## CaIr2Sn2 (Cmme)
r²SCAN results
DOS within ~0.4 eV of EF: 0.447 states/eV per atom

## trigonal TaNbMo2C2 (P3m1)
GGA-PBEsol results
DOS within ~0.4 eV of EF: 0.377 states/eV per atom

## tetragonal Zr2NbCN2 (I4/mmm), neutral antisite nitrogen on the carbon sublattice (NC), 30-site supercell
HSE results
DOS within ~0.4 eV of EF: 0.266 states/eV per atom

## monoclinic Ti6C5F (C2/m)
r²SCAN results
DOS within ~0.4 eV of EF: 0.309 states/eV per atom

## rhombohedral Ca2Rh3As (R-3m)
GGA-PBEsol results
DOS within ~0.4 eV of EF: 0.551 states/eV per atom

## tetragonal AgCu2I4 (I-4)
GFN1-xTB (tight binding) results
DOS within ~0.4 eV of EF: 1.459 states/eV per atom

## Eu2Sn2O7 pyrochlore, sulfur on the oxygen site (SO) (next to 4 Eu), substituted fraction x = 1/28
MS0 results
DOS within ~0.4 eV of EF: 0.300 states/eV per atom
spin polarization near the Fermi level: 99.44 %
total spin magnetic moment of the cell: 48 Bohr magnetons
largest local magnetic moment (spin contribution): 6.015 Bohr magnetons

## Mo15Si2Sb10 (Cm), close pair
HSE results
DOS within ~0.4 eV of EF: 0.387 states/eV per atom

## W (Im-3m), Gd substituting for W, 1 in 32
PBEsol+U results
remark: doubtful
DOS within ~0.4 eV of EF: 0.432 states/eV per atom

## orthorhombic Eu2Zn4Si3Ge (Amm2)
HSE results
DOS within ~0.4 eV of EF: 0.206 states/eV per atom
spin polarization near the Fermi level: 21.07 %
largest local magnetic moment (spin contribution): 6.946 Bohr magnetons

## tetragonal Zr4NiGa (I422), zinc on the nickel site (ZnNi), substituted fraction x = 1/4
r²SCAN results
DOS within ~0.4 eV of EF: 1.082 states/eV per atom

## hexagonal Ta4SnC2As (P-6m2), hafnium on the tantalum site (HfTa) (site 1 of 2), substituted fraction x = 1/16
HSE12s results
DOS within ~0.4 eV of EF: 0.338 states/eV per atom